First-principles data

PBE0 predicts that wurtzite HgS [P6_3mc, no. 186] has a computed smallest valence-to-conduction band gap at the same k-point of 1.082 eV. In the lab, HgS (P3121) shows a band gap of 2.0 eV (red form). WC predicts that TaN [P-6m2] (on the lattice of VN) has a DOS within ~0.2 eV of EF of 0.085 states/eV per atom. PBE predicts that RuNbN2 [I4_1/amd, no. 141] (lattice parameters set to TiNbN2 values) has a DOS within ~0.2 eV of EF of 0.625 states/eV per atom. PBE gives VS [R-3m] a magnetization M of 0.00 μ_B/atom.